clean tungsten (110) surface, reaction C2H6Si* → CH3* + CH3Si* at a full inhibitor layer of dichlorodimethylsilane (bound by SiMe2Cl2 → SiC2H6* + 2 Cl*; 2.0 per nm²), A = 1.48 nm² per cell; RPBE//r²SCAN+rVV10 (remark: r2SCAN+rVV10 missed its lab check on layers' densities and losses; other bonds change too; the products may lie far above their lowest places); heat of reaction at the DFT energy level (ΔE), to adsorbed products -0.02 eV
clean cobalt (0001) surface, reaction RuCpEt(CO)2 → Ru(C5H5)(CO)2* + Et* (RuCpEt(CO)2 = dicarbonyl(cyclopentadienyl)(ethyl)ruthenium), A = 0.84 nm² per cell; RPBE//r²SCAN+rVV10 (remark: not checked against measurements; a structure isn't fully relaxed); reaction energy with the products still adsorbed and the surface annealed, referenced to the separated reactants -0.31 eV